First-principles data

HSE06 on r²SCAN+rVV10 geometries run on O-doped 2H-WSe2 (P63/mmc) with 2.08% of Se sites substituted (6.7×10²⁰ cm⁻³), bulk layered compound, periodic impurities in the neutral charge state, lattice vectors from r2SCAN+rVV10 before doping, SOC off (remark: not checked against measurements) finished: dopant scattering potential for electrons (rms matrix element times cell volume, between states 0.64 Å⁻¹ apart and 0.01 eV from the band edge) = 27 eV Å³